Calculated properties

bare, unpassivated (10-10) GaN, surface Ga atom (bonded to 3 N, and to F of the adsorbate; 0.2 Å above the adsorbate-free surface's top heavy atom; one of 3 alike) beside reacted NF3 (split into N2 (with N from the slab, on Ga) and 3 × F (on Ga)), surface concentration Γ = 1.01 nm⁻² by r2SCAN+rVV10 (remark: other products may be lower) -> Ga-N bond length (min) 1.91 Å, distance from Ga to its farthest bonded N neighbor 2.17 Å, substrate–adsorbate bond distance d(Ga–F) 1.74 Å